Computed values

| formula | space group | functional | remark | total magnetic moment per atom [μB/atom] |
|---|---|---|---|---|
| KMoBr4 | P2/c | r2SCAN+rVV10 | - | 0.00 |
| defect chalcopyrite zinc gallium sulfide | - | r2SCAN+rVV10 | - | 0.00 |
| Li5O(BO3) | P1 | DFT-r2SCAN | - | 0.00 |
| LiF | Pm-3n | DFT-r2SCAN | - | 0.00 |
| zinc carbodiimide | P6_3/mmc | DFT-r2SCAN | - | 0.00 |
| MgFeF6 (magnesium iron fluoride) | C2 | r2SCAN+U | the magnetic order is undecided | 0.50 |
| Sm2Ni3Ge (samarium nickel germanide) | R-3m | DFT-PBE | 4f moments left out | 0.00 |
| U2BC | Cmcm | DFT-PBE | - | 0.00 |
| Ni2SnF6 (nickel tin fluoride) | P-31m | r2SCAN+rVV10 | - | 0.00 |
| Ti3AuN | Pm-3m | DFT-PBEsol | the magnetic order is undecided | 0.10 |
| NaScBr4 (sodium scandium bromide) | P2/c | DFT-r2SCAN | - | 0.00 |
| NaCaScF6 | P-6 | DFT-r2SCAN | - | 0.00 |